Computed values

At the r2SCAN on r2SCAN+rVV10 geometries level, a surface Ru atom (bonded to O and 9 Ru, and to Si of the adsorbate; 1.2 Å below the adsorbate-free surface's top heavy atom) beside intact adsorbed Si2Cl6 on Ru(0001) with a quarter monolayer of atomic oxygen adsorbed at hcp hollows in a (2×2) arrangement (adsorption density 0.99 nm⁻²) (remark: at best metastable, as a reacted form is lower) shows a Bader charge on Ru in the ground state of 0.01 e and a Bader charge of Ru with the core hole (hole charge included) of -0.29 e.